Computed values

compound	case	functional	remark	mean effective coordination number of Ce	mean bond length of Ce [Å]	mean Bader charge of Ce [e]	mean change in the bond vectors far from the dopants [Å]
free-standing (101) slab of tetragonal (P42/nmc) ZrO2 with 6 cation layers	Miller indices on a 3.6 × 3.6 × 5.2 Å lattice, bare, 1 Ce dopant(s) on Zr sites per 45 Å², dopants in the central layers of the film	r2SCAN+rVV10	not checked against measurements	7.7	2.303	2.40	0.05